* AlN, complex of sulfur on the nitrogen site and zirconium on the aluminum site, lowest-energy configuration for each charge state: r²SCAN (remark: not checked against measurements) lowest eigenvalue of the elastic dipole tensor in charge state -1, with the Fermi level at the VBM (positive for lattice expansion) 25.4 eV, P2 (principal elastic dipole components ordered P1 ≤ P2 ≤ P3, positive = expansive), q = -1, EF = E_VBM 33.0 eV, maximum eigenvalue of the elastic dipole tensor Pij for q = -1 and EF = E_VBM (positive = expansive) 35.0 eV
* baddeleyite (ZrO2), complex of niobium on the zirconium site and yttrium on the zirconium site, lowest-energy configuration for each charge state: HSE (remark: the supercell may bias an open shell's anisotropy; not checked against measurements) lowest eigenvalue of the elastic dipole tensor in charge state +1, with the Fermi level at the VBM (positive for lattice expansion) 2.3 eV, P2 (principal elastic dipole components ordered P1 ≤ P2 ≤ P3, positive = expansive), q = +1, EF = E_VBM 4.4 eV, maximum eigenvalue of the elastic dipole tensor Pij for q = +1 and EF = E_VBM (positive = expansive) 5.0 eV
* monoclinic Ga2O3, complex of calcium on the gallium site and iron on the gallium site, lowest-energy configuration for each charge state: r²SCAN (remark: the supercell may bias an open shell's anisotropy; not checked against measurements) lowest eigenvalue of the elastic dipole tensor in charge state +1, with the Fermi level at the VBM (positive for lattice expansion) 6.9 eV, P2 (principal elastic dipole components ordered P1 ≤ P2 ≤ P3, positive = expansive), q = +1, EF = E_VBM 8.1 eV, maximum eigenvalue of the elastic dipole tensor Pij for q = +1 and EF = E_VBM (positive = expansive) 12.5 eV
* ZrHfO4 [Pc, #7], complex of scandium on the hafnium site and the oxygen vacancy, ordered alloy, ground-state structure in each charge state: r²SCAN (remark: not checked against measurements) lowest eigenvalue of the elastic dipole tensor in charge state -1, with the Fermi level at the VBM (positive for lattice expansion) -3.9 eV, P2 (principal elastic dipole components ordered P1 ≤ P2 ≤ P3, positive = expansive), q = -1, EF = E_VBM -3.0 eV, maximum eigenvalue of the elastic dipole tensor Pij for q = -1 and EF = E_VBM (positive = expansive) 2.1 eV
* polar orthorhombic HfO2 [Pca2_1, #29], complex of scandium on the hafnium site and silicon on the hafnium site, lowest-energy configuration for each charge state: DD-r²SCAN (remark: not checked against measurements) lowest eigenvalue of the elastic dipole tensor in charge state -1, with the Fermi level at the VBM (positive for lattice expansion) -16.7 eV, P2 (principal elastic dipole components ordered P1 ≤ P2 ≤ P3, positive = expansive), q = -1, EF = E_VBM 1.5 eV, maximum eigenvalue of the elastic dipole tensor Pij for q = -1 and EF = E_VBM (positive = expansive) 7.2 eV
* alpha-Al2O3 [R-3c], C on Al's site next to C on O's site, in its lowest form at each charge: HSE (remark: not checked against measurements) lowest eigenvalue of the elastic dipole tensor in charge state -3, with the Fermi level at the VBM (positive for lattice expansion) 5.5 eV, P2 (principal elastic dipole components ordered P1 ≤ P2 ≤ P3, positive = expansive), q = -3, EF = E_VBM 29.0 eV, maximum eigenvalue of the elastic dipole tensor Pij for q = -3 and EF = E_VBM (positive = expansive) 41.3 eV